In2Ga4Te3S3 (Cm), atomically thin sheet, 1 ML by HSE06+D3(BJ) -> CBM effective mass 0.28 m₀
SrPb3Ba2B2N6 (I4mm) by DFT (r2SCAN) -> CBM effective mass 0.30 m₀
HfSSe (C2/m), sheet, 2 layers by HISS -> CBM effective mass 0.37 m₀
SbAsN2O2 (P1) by DFT (r2SCAN) -> CBM effective mass 0.49 m₀
Sb2SSe2 (R3m), atomically thin sheet, 1 ML by rVV10 -> CBM effective mass 0.12 m₀
Sc2Zr2O7 (C2/m) by optB88-vdW -> CBM effective mass 1.00 m₀
Ag2Al2SO3 (C2) by TASK -> CBM effective mass 0.34 m₀
Sn2TeS6 (P-31m) by revTPSS -> CBM effective mass 0.59 m₀
CsHg2InSe4 (I222) by SOGGA -> CBM effective mass 0.30 m₀
Cs4Cu3AgO4 (Fmm2) by r2SCAN+D3(BJ) -> CBM effective mass 0.39 m₀
PbHg3Se4 (Pmn21) by vdW-DF2 -> CBM effective mass 0.94 m₀
Rh2As2TeSe (P21) by DFT (PBEsol) -> CBM effective mass 0.38 m₀
BaSrPd2Te2 (Pc) by MGGAC (remark: doubtful) -> CBM effective mass 0.85 m₀
NaAgIn2Te4 (I-42m) by DFT (PBEsol) (remark: doubtful: the gap is so narrow that the bands may be inverted) -> CBM effective mass 0.05 m₀
PbBi2Te2Se2 (P2/m) by r2SCAN+rVV10 -> CBM effective mass 0.25 m₀
Sr2Pb4Te3Se3 (C2/m) by HISS -> CBM effective mass 0.24 m₀
CuSbSTe (C2/m) by r2SCAN+D3(BJ) -> CBM effective mass 0.10 m₀
Ga5Sb3Se3 (Pmm2) by DFT (r2SCAN) (remark: doubtful) -> CBM effective mass 0.19 m₀
Mg2BrI3 (Pm), sheet, 1 layer by r2SCAN+D3(BJ) (remark: doubtful) -> CBM effective mass 0.41 m₀
Sr3SeS2 (P-3m1) by hybrid DFT (HSE06) (remark: doubtful) -> CBM effective mass 0.40 m₀
BaScAgS2Se (Cmcm) by MS-B86bl -> CBM effective mass 0.94 m₀
CsRbMn2Br6 (P-6m2) by DFT (r2SCAN) (remark: not the ground state) -> CBM effective mass 1.44 m₀
Ba2PbSrO4 (Cmmm) by MN12-SX -> CBM effective mass 0.60 m₀
Li10CuAgO8 (C2/m) by DFT (r2SCAN) (remark: doubtful: two programs disagree under PBEsol) -> CBM effective mass 1.19 m₀